Computed values

B2GP-PLYP-D3(BJ)//ωB97X-D3(BJ) predicts that loss of a neutral Ba atom on electron ionization of gaseous Ba(OH) to leave OH⁺ and 2 free electrons (remark: not checked against measurements) has a minimum energy thermochemically required for the reaction at 0 K of 17.39 eV.
CCSD(T)//ωB97X-D3(BJ) gives the NH2⁺ + HfCl2 + 2e⁻ fragmentation channel of gas-phase HfCl2(NH2) under electron impact (remark: not checked against measurements; spin-contaminated) a minimum energy thermochemically required for the reaction at 0 K of 15.61 eV.